According to rev-vdW-DF2//r2SCAN+rVV10, Mo(CO)6 adsorbed on a full inhibitor layer of butyltrihydroxysilane (bound by Si(nBu)(OH)3 + NH2* → SiC4H11O3* + NH3; 3.4 per nm²) on amorphous Si₃N₄ with surface densities of 4.3 NH₂ and 4.3 NH per nm² (supercell area of 1.16 nm²) (remark: not checked against measurements; one patch of a glass that a learned potential made; the slab has a lower form) has a ΔE_ads for the molecularly adsorbed state (negative = stable) of -0.42 eV.
According to optB88-vdW//r2SCAN+rVV10, tetrakis(dimethylamido)molybdenum adsorbed on monoclinic ZrO₂(-111), hydroxylated (4.5 bridging OH per nm²) (supercell area of 1.33 nm²) (remark: not checked against measurements; includes a rearrangement of the surface) has a ΔE_ads for the molecularly adsorbed state (negative = stable) of -1.38 eV.
At the r2SCAN+rVV10 level, MoCl5 adsorbed on a full inhibitor layer of butanethiol (bound by BuSH + OH* → C4H9S* + H2O; 4.1 per nm²), less one molecule per cell, on amorphous WO3 with 4.1 OH per nm² (a model of tungsten's native oxide) (1.46 nm² cell) (remark: not checked against measurements; includes a rearrangement of the surface; one patch of a glass that a learned potential made) shows a ΔE_ads for the molecularly adsorbed state (negative = stable) of -1.34 eV.
According to optB88-vdW//r2SCAN+rVV10, tetrakis(ethylmethylamido)hafnium adsorbed on a full inhibitor layer of 3-hexyne (bound by hexyne → C6H9* + ½ H2; 3.2 per nm²) on clean Ru(0001) (supercell area of 1.57 nm²) (remark: not checked against measurements) has a ΔE_ads for the molecularly adsorbed state (negative = stable) of -1.06 eV.
According to HSE06-D3(BJ)//r2SCAN+rVV10, MoO2Br2 adsorbed on a full inhibitor layer of bis(dimethylamino)dimethylsilane (bound by SiMe2(NMe2)2 + H* → SiC4H12N* + C2H7N; 1.8 per nm²) on amorphous Al₂O₃ with 7.2 OH per 100 Å² of surface (supercell area of 1.11 nm²) (remark: not checked against measurements; includes a rearrangement of the surface; one patch of a glass that a learned potential made; the slab has a lower form) has a ΔE_ads for the molecularly adsorbed state (negative = stable) of -1.53 eV.
According to optB88-vdW//r2SCAN+rVV10, (cyclopentadienyl)tris(dimethylamido)hafnium adsorbed on a full inhibitor layer of butylphosphonic acid (bound by BuPO3H2 + OH* → PC4H10O3* + H2O; 3.4 per nm²), less one molecule per cell, on amorphous SiO₂ with 4.1 OH per 100 Å² of surface (supercell area of 1.45 nm²) (remark: not checked against measurements; one patch of a glass that a learned potential made; the slab has a lower form) has a ΔE_ads for the molecularly adsorbed state (negative = stable) of -1.40 eV.
At the optB88-vdW//r2SCAN+rVV10 level, pinacolborane adsorbed on clean W(110) (supercell area of 1.13 nm²) (remark: not checked against measurements) shows a ΔE_ads for the molecularly adsorbed state (negative = stable) of -1.80 eV.
At the r2SCAN+rVV10 level, bis(ethylcyclopentadienyl)ruthenium adsorbed on a full inhibitor layer of acetic acid (bound by AcOH + OH* → C2H3O2* + H2O; 5.6 per nm²), less one molecule per cell, on Cu₂O(100) with 5.6 bridging OH/nm² (model of native copper oxide) (supercell area of 1.43 nm²) (remark: not checked against measurements) shows a ΔE_ads for the molecularly adsorbed state (negative = stable) of -0.74 eV.
According to rev-vdW-DF2//r2SCAN+rVV10, HfCl4 adsorbed on hydroxylated hexagonal La₂O₃(0001) (10.0 OH/nm²) (supercell area of 1.20 nm²) (remark: not checked against measurements; includes a rearrangement of the surface; the slab has a lower form; the surface has many forms, and lower ones may exist) has a ΔE_ads for the molecularly adsorbed state (negative = stable) of -3.44 eV.
At the ωB97M-V//r2SCAN+rVV10 level, HfCl4 adsorbed on a full inhibitor layer of 2,2,6,6-tetramethyl-3,5-heptanedione (enol) (bound by Hthd + OH* → C11H19O2* + H2O; 1.7 per nm²) on amorphous HfO₂ with 6.7 OH per 100 Å² of surface (supercell area of 1.19 nm²) (remark: not checked against measurements; one patch of a glass that a learned potential made) shows a ΔE_ads for the molecularly adsorbed state (negative = stable) of -0.54 eV.
According to rev-vdW-DF2//r2SCAN+rVV10, bis(ethylcyclopentadienyl)ruthenium adsorbed on a full inhibitor layer of acetylacetone (enol) (bound by Hacac → C5H7O2* + ½ H2; 2.7 per nm²) on clean Co(0001) (supercell area of 1.47 nm²) (remark: not checked against measurements) has a ΔE_ads for the molecularly adsorbed state (negative = stable) of -0.66 eV.
At the optB88-vdW//r2SCAN+rVV10 level, HfI4 adsorbed on clean Cu(111) (supercell area of 0.88 nm²) (remark: not checked against measurements) shows a ΔE_ads for the molecularly adsorbed state (negative = stable) of -2.10 eV.